Simulation summary

- L12 CrPt3 (Pm-3m), +0.75% biaxial strain in the (110) plane: PET-OMat-S (machine-learned potential) (remark: without LO-TO splitting) ω<sub>max</sub>(Γ) 198 cm⁻¹
- NiAs-type ScTe (P63/mmc): DFT-HSE06 (remark: without LO-TO splitting) ω<sub>max</sub>(Γ) 214 cm⁻¹